First-principles data

crystal, case, functional, remark, result
single Fe atom on freestanding 1T-TiS2 monolayer with two S vacancies at nearest sites on opposite faces, -, HSE06+rVV10 on r2SCAN+rVV10 geometries, the same calculation in r2SCAN+rVV10 missed its lab check; includes a lasting relaxation of the sheet; the empty opening is metastable, "adsorption energy at the most stable site, relative to the isolated atom (positive = bound) 3.39 eV; transition-state energy relative to the isolated atom, for passage through the sheet -2.14 eV; energy at the global minimum site vs. adatom on the pristine sheet -0.04 eV; ΔETS for passing through the sheet (ref. adatom on pristine sheet) 1.21 eV"
intermediate in the aqueous cleavage of the Si-N bond of Si(OH)3-N(SiH3)2 (a cluster model of silicon nitride) by H3PO4 with H3O⁺, "3 further explicit waters, etchant at 1 mol/L, its parts already together, associative path; at this point: adduct", B3LYP-D4/C-PCM, -, internuclear distance of the scissile Si–N bond to the leaving group 2.026 angstrom
gas-phase reaction Y(NCO)3 → Y(NCO)2 + NCO, -, CCSD(T)//PBE0-D3(BJ), not checked against measurements, bond dissociation enthalpy at 298 K 513.5 kJ mol⁻¹
clean Ge(001)-2×1, "reaction GeCl2(g) → GeCl2* (addition to dangling bonds; the Ge atom bridges the two sites) at the two atoms of one dimer (bare Ge and bare Ge), 2.56 nm² cell", r2SCAN+rVV10, this method missed its lab check on barriers; no saddle was found; the barrier from the intact adsorbed state is unknown, energy barrier measured from the start of the path 0.00 eV
adsorbed layer of CH2CHCH2 on Si-terminated CoSi2(111), 1.12 nm² cell, rev-vdW-DF2, "not checked against measurements; the surface itself rearranges; a forced packing, past saturation", "mean formation energy per adsorbate at 9.0 per nm², against CH4(g) and H2(g) 3.68 eV"
"polar orthorhombic (Pca21) HfO2 with Gd on 6.25% of the cation sites, Ti on 3.12% of the cation sites and compensating vacancies on 1.56% of the O sites", "stress-free, one quasi-random Hf29Gd2TiO63 cell, uniform polarization reversal through the tetragonal structure", HSE06 on r2SCAN+rVV10 geometries, the tetragonal structure is distorted; 4f levels left out, theoretical electronic band gap (at the transition state) 5.14 eV
gas-phase reaction AlH2Cp → AlHCp + H, -, CCSD(T)//PBE0-D3(BJ), not checked against measurements, "heat of reaction, ΔH, at 298 K 333.2 kJ mol⁻¹"
H-doped Ir Σ5 (310)[001] symmetric tilt grain boundary (fcc), one solute atom per 0.94 nm², PBEsol, only its sign in r2SCAN was checked against measurements, "free-surface minus interface segregation energy per solute atom (Rice-Wang, negative = embrittling), with the most stable site on either fracture surface -0.95 eV"